{"compound": "CsNaHgF₆", "space_group": "P312", "method": "r2SCAN shifted to the HSE06 gap", "computed onset energy in excess of the band gap Eg [eV]": 0.02, "direct-transition absorption onset at α = 10 × 10⁴ cm⁻¹ [eV]": 3.51, "absorption coefficient at 589 nm from direct transitions [per μm]": 0.00, "ideal solar cell efficiency for a 0.5 μm thick absorber with direct absorption only [%]": 4.6}